First-principles data

## a-In-Zn-O (cation ratio In:Zn = 1:5), O atom (of those within 4 Å) whose 1s level changes most at an O vacancy holding one H (charge +1)
LAK ΔSCF on r2SCAN geometries results
remark: not checked against measurements; a learned potential made the glass; without the cell's charged background, about 0.2 eV higher per unit of positive charge; some sites include a lasting rearrangement of the glass
core-level O 1s binding-energy shift (relative to its element's mean in the defect-free film, mean over 19 sites): 0.09 eV
core-level O 1s binding-energy shift (relative to its element's mean in the defect-free film, lowest of 19 sites): -0.84 eV
core-level O 1s binding-energy shift (relative to its element's mean in the defect-free film, highest of 19 sites): 0.63 eV
core-level O 1s binding-energy shift (relative to its element's mean in the defect-free film, mean over the 4 sites where it's bonded to 2 In and 2 Zn): 0.08 eV
core-level O 1s binding-energy shift (relative to its element's mean in the defect-free film, mean over the 5 sites where it's bonded to 1 In and 3 Zn): 0.10 eV
core-level O 1s binding-energy shift (relative to its element's mean in the defect-free film, mean over the 5 sites where it's bonded to 4 Zn): 0.31 eV

## Cl adatom on Hf(0001)
PBEsol results
remark: the same calculation in r2SCAN+rVV10 missed its lab check on barriers
hopping diffusion barrier in the easiest direction: 0.180 eV

## Nb adatom on Ru(10-10)
transition-state theory on r2SCAN+rVV10 with PBEsol's prefactor results
remark: this method missed its lab check on barriers; the slab's magnetism may be an artefact
rate per path of hopping in the easiest direction (25 °C): 7.4e+07 s⁻¹
rate per path of hopping in the easiest direction (100 °C): 6.9e+08 s⁻¹
rate per path of hopping in the easiest direction (250 °C): 8.9e+09 s⁻¹
rate per path of hopping in the easiest direction (400 °C): 3.6e+10 s⁻¹

## wurtzite gallium(III) nitride [P6₃mc], hydrogen–sulfur complex (Hᵢ–S_N), net spin moment: 0 μB for charge +2, 1 μB for charge +1
r²SCAN results
remark: one charge is never the lowest (negative U); the pair isn't bound at some charges; such barriers missed their lab check, and real ones can be far lower
classical capture barrier from the configuration-coordinate curves (hole capture at charge +1): 0.83 eV

## polar Pca2_1 Hf₀.₅Zr₀.₅O₂(001) slab between the Ta faces of two TaN(111) electrodes shorted together, 8 cation planes thick, ordered alloy, rock-salt TaN strained to fit the film, abrupt single-domain model, polarization counted from cubic fluorite, with 1 O added for each outermost cation at its top interface, polarized toward the top interface, at the interface that the polarization points toward
r2SCAN+rVV10 results
remark: not checked against measurements; an electrode reconstructed; the film reconstructed here
areal density of contacts from the film's Hf to the electrode's Ta: 11.4 per nm²
shortest length of contacts from the film's Hf to the electrode's Ta: 2.97 Å
mean length of contacts from the film's Hf to the electrode's Ta: 3.37 Å

## sphalerite-structure GaN:(Sr,Si) with 4.17 at.% Sr and 4.17 at.% Si relative to all cations, σ = 0, single SQS configuration, Ga₄₄Sr₂Si₂N₄₈
HSE06 on r2SCAN+rVV10 geometries results
remark: not checked against measurements
energy relative to the wurtzite phase: 37.4 meV per formula unit

## single Se atom on free-standing graphene with a divacancy whose 4 edge carbons are substituted by O
transition-state theory on RPBE-D3(0) on r2SCAN+rVV10 geometries results
remark: not checked against measurements; bonds of the sheet break open; the atom probably desorbs more easily than it passes; rough, by a factor of ten or more; no tunnelling
log10 of the rate of crossing the barrier through the sheet in s⁻¹ (from where it lands, 25 °C): -24.9
log10 of the rate of crossing the barrier through the sheet in s⁻¹ (from where it lands, 400 °C): -4.4

## gaseous Pt(allyl)2, name: bis(allyl)platinum
CCSD(T)//ωB97X-D3(BJ) results
remark: not checked against measurements
vertical ionization energy: 7.90 eV
adiabatic ionization energy: 7.54 eV

## perovskite BaTiO₃ with 1 K on the Ba site and 1 Nb on the Ti site in 8 formula units, one quasirandom arrangement, vanishing stress tensor, sp. gr. Cm
r2SCAN+rVV10 results
remark: not checked against measurements
mean bond length of Ba: 2.828 Å
shortest bond of Ba: 2.735 Å
effective coordination number of Ba: 11.9
largest displacement of Ba from its ideal site: 0.13 Å
mean bond length of K: 2.846 Å
shortest bond of K: 2.790 Å

## bare (111) face of Cu₂O, surface O atom (bonded to 2 Cu, and to Si of the adsorbate; 0.3 Å above the adsorbate-free surface's top heavy atom) beside reacted SiH3(NiPr2) (split into C6H16NSi (on Cu and O) and H (on Cu)), θ = 0.81 nm⁻²
HSE06 ΔSCF on r2SCAN+rVV10 geometries results
remark: its lab check passed, but had no case like this; another termination may be more stable; the surface is metastable, as it has a lower form; includes a rearrangement of the slab; other products may be lower
core-level O 1s binding energy (from the vacuum level of the adsorbate-free surface, calibrated to one measured line): 536.24 eV
core-level O 1s binding-energy shift (relative to the substrate's own line): 0.57 eV

## wurtzite GaN alloyed with Zn and Zr at 16.7% and 16.7% of the cation sites, respectively, (0001) film, +2% biaxial strain, Ga₃₂Zn₈Zr₈N₄₈ SQS cell, homogeneous polarization switching via the h-BN-like structure
LDA results
remark: the same calculation in r2SCAN+rVV10 missed its lab check; real films switch at far lower fields
intrinsic coercive field from the path's steepest slope (forward): 24.1 MV/cm
intrinsic coercive field from the path's steepest slope (backward): 23.9 MV/cm

## bare (10-10) face of AlN, surface Al atom (bonded to 3 N, and to Cl of the adsorbate; 0.1 Å above the adsorbate-free surface's top heavy atom) beside reacted Cl2 (split into Cl (on Al) and Cl (on N)), θ = 1.08 nm⁻²
HSE06 ΔSCF on r2SCAN+rVV10 geometries results
remark: its lab check passed, but had no case like this; other products may be lower
core-level Al 2p3/2 binding-energy shift (relative to the substrate's own line): 1.12 eV

## Ir(hfac)(CO)2 adsorbed on Ir(211) precovered with 7.7 O per nm², 1.82 nm² cell, hfac: hexafluoroacetylacetonate
r2SCAN+rVV10//rev-vdW-DF2 results
remark: the same calculation in rev-vdW-DF2 missed its lab check on clean surfaces; an adsorbed state may be short-lived; it binds differently on the clean surface
change in adsorption energy from the clean surface (positive if weaker): 3.00 eV

## Sn4 adsorbed on single-layer 1T-SnS₂, adsorption only, no surface reaction
r2SCAN+rVV10 results
remark: this method missed its lab check
energy of the heaped or upright form less the flat-lying form: 0.72 eV

## TaN (tantalum mononitride) [P-62m], sulfur interstitial, alternative low-energy site, S kicks out a host N atom and occupies its site, coordinated by 5 Ta and 3 N, 0.20 Å from the nearest ideal N position, with host N displaced off-lattice
r²SCAN results
remark: rough, from a coarse k-mesh
relaxation volume: 16.9 Å³

## polar orthorhombic Hf₀.₅Zr₀.₅O₂ whose cation sites are 3.12% La and 3.12% Gd, with 1.56% of the O sites vacant to compensate, unstressed, one Hf₁₅Zr₁₅LaGdO₆₃ SQS, uniform polarization inversion, polar → tetragonal → reversed polar
r2SCAN+rVV10 results
remark: this method missed its lab check; real films switch at far lower fields
intrinsic coercive field from the path's steepest slope (forward): 10.5 MV/cm
intrinsic coercive field from the path's steepest slope (backward): 7.6 MV/cm

## cubic yttrium(III) oxide, hydrogen–hydrogen complex (Hᵢ–Hᵢ), charge +1, spin 1/2, about C1 symmetry, nucleus: Y with 6 O at 2.28 to 2.30 Å and 1 H at 2.44 Å, 2.44 Å from the atom with the most spin
HSE06 results
remark: this charge is never the stable one; the isotropic part lacks core polarization
isotropic ⁸⁹Y hyperfine coupling a: 8.91 MHz
axial ⁸⁹Y hyperfine coupling b (A∥ = a + 2b): -0.28 MHz

## gas-phase dissociative ionization e⁻ + Hf(NMe2)3(NSi2H6) → Hf(NMe2)3⁺ + NSi2H6 + 2 e⁻
r2SCAN-D4//ωB97X-D3(BJ) results
remark: not checked against measurements
thermochemical threshold energy at 0 K: 10.12 eV

## OH-terminated 4H-SiC(0001) (one OH per surface Si atom), band of the O-H stretch of weakly hydrogen-bonded OH bonded to Si (6 modes per cell) at the reacting site after the step O-H* + MoO2Cl2 → O-MoO2Cl* + HCl, supercell cross-section 1.0 nm²
PBEsol results
remark: an idealized termination; the product may have lower forms
harmonic wavenumber (intensity-weighted mean): 3483 cm-1

## a-SnO₂ containing one V_O
HISS results
remark: a learned potential made the glass; not checked against measurements; some of its traps are shallow in r2SCAN, and may ionise in a larger cell; at some sites another trap is over 1 eV lower
standard deviation over sites of the transition level (+2/0): 0.65 eV
standard deviation over sites of the transition level (+2/0, after any downhill hop at each charge): 0.59 eV
standard deviation over sites of the transition level (+2/0, with both charges kept at one site): 0.60 eV

## α-cristobalite SiO2(101) with 4.9 single silanols per nm², surface O atom (bonded to H and Si, and to Y of the adsorbate; donating an H bond to O; level with the adsorbate-free surface's top heavy atom) beside the adsorbed product of the step O-Y(MeCp)2* + O3 → O-Y(MeCp)(MeCpO3)* (earlier: Y(MeCp)3 binds at O-H and loses MeCp as MeCpH), coverage 0.61 per nm²
r2SCAN on r2SCAN+rVV10 geometries results
remark: the product may have lower forms
Bader charge of O (ground state): -1.48 e
Bader charge of O (with the core hole, counting its charge): -1.05 e

## gas-phase dissociation Ti(NH2)3(NMe2) → Ti(NH2)2(NMe2) + NH2
CCSD(T)//ωB97X-D3(BJ) results
remark: not checked against measurements
bond dissociation energy at 0 K: 3.86 eV

## clean Si(100)-p(2×2) surface with asymmetric dimers, O atom (in O4Ru; bonded to Ru, and to Si of the surface; O-Ru 2.01 Å, O-surface Si 1.63 Å; one of 2 alike) of reacted RuO4 (inserted into a surface Si-Si bond), θ = 0.85 nm⁻²
HSE06 ΔSCF on r2SCAN+rVV10 geometries results
remark: its lab check passed, but had no case like this; other products may be lower
core-level O 1s binding energy (from the vacuum level of the adsorbate-free surface, calibrated to one measured line): 534.28 eV

## a bilayer of WSiGeN4 (N-Si-N-W-N-Ge-N from the bottom) on WSi2N4 sliding from AbBcBbA BaAcAaB to AbBcBbA CbBaBbC stacking, sites lettered from the bottom, anions in capitals, strained to a common lattice
rev-vdW-DF2 results
remark: not checked against measurements; this method probably binds layers somewhat too strongly
interlayer binding energy (in AbBcBbA BaAcAaB stacking): 26.35 meV/Å²
sliding barrier (out of AbBcBbA BaAcAaB stacking): 44.08 meV per unit cell
sliding barrier per area (out of AbBcBbA BaAcAaB stacking): 5.917 meV/Å²
sliding barrier (out of AbBcBbA CbBaBbC stacking): 0.48 meV per unit cell